First-principles data

## DyZrB4 (P6/mmm)
r²SCAN results
remark: 4f moments left out
magnetic moment: 0.00 Bohr magnetons per atom

## Sr2EuMgSi2O8 (P2/c)
r²SCAN results
remark: the magnetic order is undecided
magnetic moment: 0.50 Bohr magnetons per atom

## INOW (Pnma, #62)
r2SCAN+rVV10 results
magnetic moment: 0.00 Bohr magnetons per atom

## YOF (yttrium oxyfluoride) (C2/c, #15)
r²SCAN results
magnetic moment: 0.00 Bohr magnetons per atom

## Rb6Si8O19 (C2)
r²SCAN results
magnetic moment: 0.00 Bohr magnetons per atom

## ZnI$_{2}$ (zinc diiodide) (Ibam, #72)
HSE06+D3 results
magnetic moment: 0.00 Bohr magnetons per atom

## AsGa$_{2}$Hf$_{4}$Ni$_{4}$Sb (Pm, #6)
r²SCAN results
magnetic moment: 0.00 Bohr magnetons per atom

## AlCs$_{4}$GaSb$_{2}$Te$_{2}$ (C2, #5)
r²SCAN results
magnetic moment: 0.00 Bohr magnetons per atom

## Mo$_{2}$Ta (I4/mmm, #139)
r²SCAN results
magnetic moment: 0.00 Bohr magnetons per atom

## La$_{7}$Mo$_{6}$O$_{30}$Sc (R$\bar{3}$, #148)
r2SCAN+U results
magnetic moment: 0.00 Bohr magnetons per atom

## Ag$_{3}$KP$_{2}$Rb$_{2}$ (R$\bar{3}$m, #166)
r2SCAN+rVV10 results
magnetic moment: 0.00 Bohr magnetons per atom

## SnSe (P21/m)
HSE results
magnetic moment: 0.00 Bohr magnetons per atom

## Sc3TaS7 (R-3)
r²SCAN results
magnetic moment: 0.00 Bohr magnetons per atom

## CoIrSb$_{6}$ (Pn$\bar{3}$, #201)
r²SCAN results
magnetic moment: 0.00 Bohr magnetons per atom

## MoO$_{6}$Sc$_{3}$ (R$\bar{3}$, #148)
r2SCAN+U results
magnetic moment: 0.00 Bohr magnetons per atom

## GeO2 (C2/c)
r²SCAN results
magnetic moment: 0.00 Bohr magnetons per atom